First-principles data

Calculations on BiCuOSe (P4/nmm) with HSE06 yield a net spin moment of 0.0 μB/atom.
Calculations on Rh2PtBe4 (I4/mmm) with r2SCAN+rVV10, from the Fermi surface yield an average unscreened plasma frequency of 6.18 eV.
Calculations on Ho<sub>2</sub>ZnTiO<sub>6</sub> (Pmc2<sub>1</sub>) with r2SCAN yield a heat of formation of -3.3 eV per atom.
With r2SCAN+rVV10, we obtain for Ca<sub>3</sub>MgSi<sub>2</sub> (Pmc2<sub>1</sub>) an effective hole mass m<sub>h</sub>* along the direction of largest mass of 1.63 m₀, a splitting between the top two valence bands at the VBM of 0.34 eV, a minimum interband spacing to the next-higher band over near-edge electron states of 0.28 eV, a minimum VB1–VB2 splitting over states near the VBM of 0.23 eV, an average effective mass of the heavier carrier of 0.67 m₀ and a contrast between the preferred directions of electrons and holes of 39.0.
Calculations on ScTeI (F-43m) with G0W0 with spin-orbit coupling yield a calculated bandgap of 2.1 eV.
With HSE06, we obtain for orthorhombic Ba1 Ni1 O2 (Cmcm, No. 63) a calculated smallest valence-to-conduction band separation at the same k-point of 3.72 eV.
Calculations on NaHSe (Pmc2<sub>1</sub>) with HSE06 yield a calculated smallest valence-to-conduction band separation at the same k-point of 3.12 eV.
With r2SCAN, we obtain for Ba<sub>2</sub>PbWO<sub>6</sub> (R-3) an effective hole mass m<sub>h</sub>* along the direction of largest mass of 0.60 m₀, a splitting between the top two valence bands at the VBM of 1.62 eV, a minimum interband spacing to the next-higher band over near-edge electron states of 0.32 eV and a minimum VB1–VB2 splitting over states near the VBM of 1.20 eV.
With phonons alone in PBEsol, at 300 K, we obtain for CaNi<sub>3</sub>Zn<sub>2</sub> (P6/mmm) an electron mean free path at room temperature of 10.9 nm.
With r2SCAN+rVV10, we obtain for 3C-GaP a heat of formation of -0.5 eV per atom. In experiments on it, the formation enthalpy is -102 kJ/mol, or -0.529 eV/atom (cubic).
With r2SCAN, we obtain for Na2BeF4 (I4/m) a net spin moment of 0.0 μB/atom.
Calculations on Li<sub>3</sub>MgPtAu<sub>3</sub> (R-3m) with r2SCAN yield a calculated bandgap of 0.0 eV.
With r2SCAN, we obtain for ZnV<sub>2</sub>TeO<sub>8</sub> (P-4) a heat of formation of -2.0 eV per atom.
Calculations on BaSr2Br5Cl (P3m1) with r2SCAN yield an atomic volume of 34 Å³ per atom.
With r2SCAN, for the best-conducting or the mean polarisation, we obtain for BaHgGe (P-6m2) a lowest plasmon energy for the most conductive or the average polarisation of 9.55 eV.
Calculations on Mg<sub>2</sub>PdAl (P6<sub>3</sub>/mmc) (wavelength: 532, thickness: 10) with PBEsol yield a lowest plasma energy E<sub>p</sub> over electric-field directions of 4.01 eV, a reflectivity at 532 nm of 55 %, a Q<sub>LSP</sub> (−ε′/ε″) at 532 nm of 0.34, a perceptual lightness L* of 81, a CIELAB red–green component of 7 and a b* of 3.
Calculations on TlTaSe<sub>2</sub> (P6<sub>3</sub>/mmc) with r2SCAN yield a net spin moment of 0.0 μB/atom.
With r2SCAN, we obtain for CsScI3 (P63/mmc) a net spin moment of 0.0 μB/atom.
Calculations on AgLaO<sub>2</sub> (R-3m) with r2SCAN, at 300 K with vibrations yield an equilibrium volume at room temperature (r2SCAN + phonons) of 19.54 Å³ per atom.
Calculations on Mg<sub>2</sub>Pt<sub>4</sub>Si (I4/mmm) (compare: mixture) with BEEF-vdW against the same mixture yield a reaction energy for formation from competing phases with the BEEF-vdW functional of 43 meV/atom.
Calculations on AgSbSe<sub>2</sub> (Fd-3m) with r2SCAN yield a net spin moment of 0.0 μB/atom.
With r2SCAN, we obtain for La<sub>3</sub>CuCl<sub>3</sub> (Pm-3m) a ρ of 4.71 g cm⁻³, a formation energy ΔE<sub>cp</sub> relative to the most competing phases of 10 meV/atom, a cohesive energy per atom of 4.46 eV per atom and a DOS at the Fermi level of 0.92 per eV per atom.
Calculations on Rb2ScGaF6 (Fm-3m) with r2SCAN+rVV10 yield a net spin moment of 0.0 μB/atom.
With r2SCAN, we obtain for chalcopyrite CdSiAs<sub>2</sub> a r2SCAN electronic dielectric constant of 11.44. Experiment gives CdSiAs2 (I-42d) an electronic permittivity of 11.6 (in the basal plane).
With LDA, we obtain for WRu<sub>4</sub>B<sub>7</sub> (P-6m2) a TD-DFT optical penetration depth δ<sub>p</sub> at λ = 30.4 nm of 23.7 nm, a TD-DFT optical penetration depth δ<sub>p</sub> at λ = 58.4 nm of 5.2 nm, a 30.4 nm reflectivity calculated with time-dependent DFT of 0.95 % and a 58.4 nm reflectivity calculated with time-dependent DFT of 37.7 %.
With r2SCAN+rVV10, we obtain for LiBaP (P-6m2) a ρ of 3.87 g cm⁻³, a formation energy ΔE<sub>cp</sub> relative to the most competing phases of 38 meV/atom and a cohesive energy per atom of 3.54 eV per atom.
With PBEsol, we obtain for Ca3Bi2 (P-3m1) an atomic volume of 34 Å³ per atom.
With r2SCAN, we obtain for KGeBrF<sub>2</sub> (P2<sub>1</sub>/m) an atomic volume of 25 Å³ per atom.
Calculations on rock-salt TiC with r2SCAN, for the best-conducting or the mean polarisation (remark: above a zero of ε1 at 0.77 eV that is too damped to count) yield a lowest plasmon energy for the most conductive or the average polarisation of 11.97 eV.
Calculations on TlLuZrF<sub>10</sub> (P2<sub>1</sub>) with r2SCAN, of the electrons alone, at long wavelengths yield an index of refraction (n) of 1.498 and a birefringence of 0.008.
Calculations on Cs<sub>2</sub>Te (Pnma) with HSE06 yield a calculated smallest valence-to-conduction band separation at the same k-point of 2.65 eV. As measured, it has a band gap of 3.3 eV.
Calculations on CoMoN<sub>2</sub> (P6<sub>3</sub>/mmc) with r2SCAN yield a net spin moment of 0.0 μB/atom.